Calculated properties

r²SCAN+rVV10 gives Tl2S [P31m] a net spin moment of 0.00 Bohr magnetons per atom.
DFT-r2SCAN gives AlGa2Dy2 [C2/m] (remark: 4f moments left out) a net spin moment of 0.13 Bohr magnetons per atom.
DFT-r2SCAN predicts that Al3IrTi2 [P63/mmc] has a net spin moment of 0.39 Bohr magnetons per atom.
r²SCAN+U+rVV10 gives HoVO3 [Pnma] (remark: 4f moments left out) a net spin moment of 0.00 Bohr magnetons per atom.